Computed values

1. otherwise H-covered 3C-SiC(001)-2×1, gain peak (mostly the Si-H stretch of SiH bonded to two C and Si) in the infrared difference spectrum (after less before, reacting groups only, field normal to the surface, 20 cm-1 line width) of the step C2H2(g) → C2H2* (at the two atoms of one dimer (bare Si and bare Si)), 1.5 nm² cell: r²SCAN+rVV10 (remark: not checked against measurements; the product may have lower forms) infrared intensity gained (per cell, as that of one line of the same height) 16 km/mol
2. hydroxylated α-Al2O3(0001), with 15.3 bridging OH per nm², gain peak (mostly the O-H stretch of weakly hydrogen-bonded OH bonded to two Al; the higher in wavenumber of 2 such) in the infrared difference spectrum (after less before, reacting groups only, field normal to the surface, 20 cm-1 line width) of the step O-H* + HfBr4 → O-HfBr3* + HBr, 1.4 nm² cell: r²SCAN+rVV10 (remark: not checked against measurements; the product may have lower forms) infrared intensity gained (per cell, as that of one line of the same height) 100 km/mol
3. H-saturated Si(100)-2×1 (two H per dimer, one on each Si), gain peak (mostly the antisymmetric C-H stretch of CH3 bonded to O; the higher in wavenumber of 2 such) in the infrared difference spectrum (after less before, reacting groups only, field normal to the surface, 20 cm-1 line width) of the step Si-H* + SiPh(OMe)3 → Si-SiPh(OMe)2* + MeOH, 1.2 nm² cell: r²SCAN+rVV10 (remark: not checked against measurements; the product may have lower forms) infrared intensity gained (per cell, as that of one line of the same height) 1.2 km/mol
4. OH-terminated α-cristobalite SiO2(101) with 4.9 single Si-OH groups per nm², gain peak (mostly the O-H stretch of weakly hydrogen-bonded OH bonded to Si; the highest in wavenumber of 3 such) in the infrared difference spectrum (after less before, reacting groups only, field normal to the surface, 20 cm-1 line width) of the step Hf-O-H* + TiCl4 → Hf-O-TiCl3* + HCl (earlier: HfCl4 binds at O-H and loses Cl as HCl, then H2O replaces the grafted group's Cl with OH, releasing HCl (three times)), 1.6 nm² cell: r²SCAN+rVV10 (remark: not checked against measurements; the product may have lower forms) infrared intensity gained (per cell, as that of one line of the same height) 9.9 km/mol